Within r2SCAN-D4//ωB97X-D3(BJ), dissociative ionization of gaseous SbO$_2$F into SbO$_2$ + F⁺ + 2 e⁻ by electron impact (remark: not checked against measurements) is found to have a thermochemical threshold energy at 0 K of 21.19 eV.
Within r²SCAN, an In atom (neighbours O at 2.13, 2.14, 2.17, 2.22 and 2.24 Å; nearest metal Zn at 3.18 Å; 2.02 Å from the defect) at an O vacancy (charge +2; the missing O was bonded to 2 In and 1 Ga; nearest metals Ga at 2.0 Å, In at 2.0 Å, In at 2.9 Å, In at 3.4 Å and Ga at 3.5 Å) in amorphous indium gallium zinc oxide with an atomic ratio of In:Ga:Zn = 1:2:1 (remark: not checked against measurements; a learned potential made the glass; includes a lasting rearrangement of the glass; without the cell's charged background, about 0.2 eV higher per unit of positive charge; with the core hole its sign may differ) is found to have an initial-state In 1s binding-energy shift (relative to its element's mean in the defect-free film) of 0.90 eV and an initial-state In 1s binding-energy shift (relative to the same atom without the defect) of 0.94 eV.
Within r2SCAN + T-matrix and Boltzmann transport, the $\mathrm{C_{O}}$ defect in monoclinic hafnium(IV) oxide [P2$_1$/c] (threefold O site, charge -2, no free-carrier scattering, averaged over directions) (remark: this method missed its lab check on dopants that give free carriers; the defect's scattering is probably a little low; the host's anharmonic force constants fit less well than usual) is found to have a threshold defect concentration (lowering the lattice thermal conductivity at 300 K by 10%) of 5.9e+19 cm⁻³.
A surface Ru atom (bonded to 9 Ru, and to N of the adsorbate; 1.2 Å below the adsorbate-free surface's top heavy atom) beside intact adsorbed N2 on Ru(0001), with a quarter layer of O in hcp hollows (2×2) (coverage 0.99 per nm²) was studied in PBEsol ΔSCF on r2SCAN+rVV10 geometries, where its core-level Ru 3d5/2 binding energy (from the Fermi level, calibrated to one measured line) equals 279.79 eV and its core-level Ru 3d5/2 binding-energy shift (relative to the substrate's own line) equals -0.20 eV.
Within rev-vdW-DF2, a 2-atom ruthenium nucleus on the surface of monolayer WS$_2$ (lowest form found, unreacted with the surface) (remark: the same calculation in r2SCAN+rVV10 missed its lab check; rests on an intact structure that is metastable against reacting with the surface; a cluster changed between flat and heaped in this method) is found to have a binding energy per atom against isolated adatoms (positive if bound) of 0.56 eV, an energy to detach one atom as an isolated adatom of 1.11 eV, an energy per atom relative to the bulk metal of 3.73 eV and a binding energy per atom against free atoms (positive if bound) of 3.43 eV.
Within r2SCAN+rVV10, Mo(110) slab, initially bare, with H surface coverage of 21.5 atoms per square nanometre (0.84 nm² cell) is found to have a mean Bader charge before the modification (surface Mo bonded to 4 H of the added atoms) of -0.07 e, a mean Bader charge after the modification (surface Mo bonded to 4 H of the added atoms) of 0.57 e, a mean length of the intact back bonds to Mo before the modification (surface Mo bonded to 4 H of the added atoms) of 2.695 Å and a mean length of the intact back bonds to Mo after the modification (surface Mo bonded to 4 H of the added atoms) of 2.740 Å.
Within RPBE//rev-vdW-DF2, *AlH$_2$Br → *AlHBr + *H on Al$_3$Ta(110) (Al-terminated) (remark: this method puts whole depositions too far uphill) is found to have a reaction energy (each species adsorbed separately) of 0.67 eV.
Within r2SCAN+rVV10, SiH(NMe2)3 adsorbed on fluorinated α-Al2O3(0001), with 15.3 bridging F per nm² (coverage 0.73 per nm², intact) is found to have a net Bader charge on the adsorbate of 0.03 e and a vacuum level shift on adsorption of 0.15 eV.
The reaction Ge-H* + SiH3Me → Ge-SiH2Me* + H2 (SiH3Me = methylsilane) on Ge(100)-2×1:H, with a single H on every dimer atom (1.28 nm² cell) was studied in ωB97M-V//r2SCAN+rVV10 (remark: not checked against measurements; other bonds change too), where its reaction energy (from the separated reactants to the adsorbed products) equals -0.37 eV, its reaction energy (from the separated reactants to the separated products) equals -0.29 eV and its desorption energy of the gaseous product equals 0.07 eV.
Within r2SCAN+rVV10, Cl-substituted bixbyite Y$_2$O$_3$(111) (initially bare, 6.2 O nm⁻² replaced, 2 Cl for each) (1.94 nm² cell) (remark: a rebuilt layer, which a real surface needn't reach) is found to have a number of broken back bonds in the cell of 5.
The ligand transfer F* + Hhfac → hfac* + HF, which hands hfac to the added Hf atom (originally bonded to 6 F) on (100) HfF$_4$ with one additional HfF$_4$ unit (1.52 nm² cell) was studied in ωB97M-V//r2SCAN+rVV10 (remark: not checked against measurements; the product has a lower form), where its reaction energy (from the separated reactants to the separated products) equals -0.34 eV and its desorption energy of the gaseous product equals 0.50 eV.
Within HSE06 on r2SCAN geometries, an O atom (bonded to 4 In at 2.10 to 2.21 Å) in amorphous form of In$_2$O$_3$ (defect-free, quenched sample 1) (remark: such values missed their lab check; a learned potential made the glass) is found to have a quadrupole coupling C_Q of ¹⁷O of 2.19 MHz.
Within PBE0-D3(BJ)/SMD//B3LYP-D4, the aqueous cleavage of the Si-O bond of SiF3-OSO2OH (a cluster model of SiO2 in sulfuric acid) by HF (3 further explicit waters, etchant at 1 mol/L, associative path) (remark: this method missed its lab check) is found to have a Gibbs energy barrier at 25 °C (largest rise from the reactants or any minimum reached first) of 22.9 kJ/mol and a log10 of the Eyring rate per bond in s⁻¹ (25 °C, 1 mol/L of etchant) of 8.8.
an O vacancy with added 2 H near the interface of amorphous HfO2 on amorphous InGaZn4O7 (0.9 Å into the amorphous InGaZn4O7 from interface 2) was studied in r²SCAN (remark: one site in one model; the glass itself may hold the carrier; the passivant doesn't stay bonded at the defect; a nearby site is lower; a lower state of another sort isn't counted; includes a wider rearrangement of the stack; the same calculation in HSE06 missed its lab check), where its transition level above valence band of amorphous InGaZn4O7 (+4/+2) equals 0.40 eV.
Cl migration by the interstitial mechanism in CuAu-I ordered InGaAs2 [P-4m2] (an ordered alloy, path: the lowest for long-range travel within one plane, charge +1) was studied in HSE06 (remark: not checked against measurements), where its migration barrier equals 1.20 eV.
Within r²SCAN, an O atom (bonded to 2 In and 1 Ga at 1.82 to 2.12 Å) in a-InGaZnO$_4$ obtained at a quenching rate of 270 K ps⁻¹ (defect-free, quenched sample 6) (remark: such values missed their lab check; a learned potential made the glass) is found to have a quadrupole coupling C_Q of ¹⁷O of 5.46 MHz and a field-gradient asymmetry η of 0.29.
The reaction benzaldehyde → C7H5O* + H* (by C-H scission) on clean W(110) surface (1.13 nm² cell) was studied in rev-vdW-DF2//r2SCAN+rVV10 (remark: not checked against measurements), where its reaction energy (from the separated reactants to the adsorbed products, with the surface annealed) equals -4.61 eV.
C on O's site next to S on O's site in alpha-quartz SiO2 [P3221] (charge 0, atom: S with 1 C at 1.78 Å and 2 Si at 2.16 to 2.23 Å, part of the defect) was studied in r²SCAN, where its Bader charge of S (ground state) equals -0.90 e.
The reaction O-[C5H13O2Si]* + HfCl4 → O-HfCl3* + [C5H13O2Si]Cl at a full inhibitor layer of trimethoxy(propyl)silane (bound by Si(nPr)(OMe)3 + H* → SiC5H13O2* + CH4O; 1.6 per nm²), less one molecule per cell, on amorphous Ta$_2$O$_5$ surface with an OH density of 4.7 nm⁻² (1.27 nm² cell, gas at 10 Pa) was studied in transition-state theory on HSE06-D3(BJ)//r2SCAN+rVV10 (remark: not checked against measurements; one patch of a glass that a learned potential made; the slab has a lower form; with estimated vibrations), where its log10 of the rate constant of the reaction from the adsorbed state in s⁻¹ (250 °C) equals -11.3.
the reaction [PO(OH)$_3$](aq) ⇌ [PO$_2$(OH)$_2$]⁻(aq) + H⁺(aq) was studied in ωB97M-V/C-PCM//B3LYP-D4 with no outer waters and a literature proton hydration energy (remark: the same calculation in ωB97M-V/SMD missed its lab check), where its pKa at 25 °C equals 1.3.
An O atom (bonded to 3 In; 3.02 Å from the defect) at an O vacancy holding two H (charge 0; as two H on metals; the missing O was bonded to 1 In, 1 Ga and 1 Zn; nearest metals Zn at 1.9 Å, Ga at 1.9 Å, In at 2.3 Å, Zn at 3.4 Å and Zn at 3.5 Å) in amorphous In-Ga-Zn oxide (In:Ga:Zn = 5:1:6) was studied in r²SCAN (remark: such values missed their lab check; a learned potential made the glass), where its quadrupole coupling C_Q of ¹⁷O equals 3.39 MHz and its field-gradient asymmetry η equals 0.85.
The reaction PH3(g) → PH2* + H* (dissociative adsorption) at the two atoms of one dimer (bare Si and bare Si) on clean Si0.5Ge0.5(001)-2×1 (2.46 nm² cell) was studied in rev-vdW-DF2//r2SCAN+rVV10 (remark: not checked against measurements; one random arrangement of the alloy), where its adsorption energy before reaction (negative if bound) equals -1.18 eV and its reaction energy (from the separated reactants to the product) equals -2.03 eV.
Within PBE0-D3(BJ)//ωB97X-D3(BJ), gaseous SiHFCl2 (name: dichlorofluorosilane) (remark: this method's mean absolute error is over its lab check's limit) is found to have an adiabatic electron affinity of 0.39 eV.
Within r²SCAN, Be on Al's site next to a vacancy of Al in wurtzite AlN [P63mc] (net spin 1 μB at charge -1 and 0 μB at charge -2) (remark: the spin is unsure; may be a broken-symmetry spin state; the pair isn't bound at some charges) is found to have a mass-weighted displacement ΔQ between the charge states (-1/-2) of 0.83 amu^½ Å and a largest displacement of an atom between the charge states (-1/-2) of 0.06 Å.